| Compound | Symmetry | Case | Functional | Remark | Result |
|---|---|---|---|---|---|
| NiAlP | F-43m | (110) surface, 11.5 Å film | MACE-MPA-0 (machine-learned potential) | - | surface energy 0.94 J/m² |
| KPdH | Cmcm | (100) surface, 5.4 Å film | hybrid DFT (HSE06) | - | ionization potential 3.45 eV |
| Ge2Si | P-3m1 | neutral Li at an interstitial site, supercell size: 24 atoms | DFT (r2SCAN) | - | largest shift of a host atom 0.090 Å |
| Ni2PdPtGe4 | Pm | - | DFT (LDA) | doubtful: it includes the strain energy of another functional's geometry | formation energy -0.43 eV per atom |
| 2H-CuAlO2 | P63/mmc | B substituting for Cu, 1 in 8 | MACE-MPA-0 (machine-learned potential) | - | substitution energy 2.09 eV |
| Al3Ga2In2N7 | Cm | - | PET-OMAD-S (machine-learned potential) | - | shear modulus (Hill average) 85.19 GPa; Young's modulus (Hill average) 219.1 GPa; highest zone-centre vibration of the computed cell 755.0 cm⁻¹; energy of mixing from In4Al3N7 and Ga4Al3N7 in the Imm2 structure 9.409 meV/atom; Poisson's ratio (Hill average) 0.286; Vickers hardness (empirical estimate) 12.86 GPa |
| Sr2SbBr | I41/amd | - | DFT (r2SCAN) | - | volume 36.6 Å³ per atom |
| Al2Mo2VNb3 | C2 | - | DFT (PBEsol) | - | volume 15.7 Å³ per atom |
| BiLaO2Se | P2_1/m | (010) face, 6.1 Å thick | hybrid DFT (HSE06) | - | calculated smallest direct gap 2.964 eV |
| Cd2SnSiP4 | I-4 | (100) surface, 8.6 Å film | DFT (r2SCAN) | - | surface energy 0.92 J/m² |
| PdPt2Ti2 | P4/mbm | - | HSE03 | - | density of states within about 0.4 eV of the Fermi level 0.432 states/eV per atom |
| FeYC | P4_2/mmc | Lu incorporated on the Y sublattice, substituted fraction x = 1/8 | DFT (PBEsol) | - | density of states within about 0.4 eV of the Fermi level 0.758 states/eV per atom; spin polarisation near the Fermi level -31.44 %; net spin moment of the cell 8.955 μB; largest spin moment on one atom 1.198 μB |
| Ti2ZrHfS8 | C2/m | 2D sheet, thickness 1 layer | HISS | - | calculated smallest direct gap 1.667 eV; hole mass (harmonic mean over directions) 0.241 m_e |
| La3Pd2CuAl3 | P-62m | (10-10) surface, 6.3 Å film | DFT (PBEsol) | - | density of states within about 0.2 eV of the Fermi level 0.607 states/eV per atom |
| ZrSi3O8 | Cmmm | neutral O vacancy (next to 3 Si), 24 atoms per supercell, pure elements as reference | MACE-MPA-0 (machine-learned potential) | - | formation energy 5.72 eV |
| Ga5NPAs3 | Cm | (010) face, 7.6 Å thick | DFT (PBEsol) | - | calculated smallest direct gap 1.367 eV |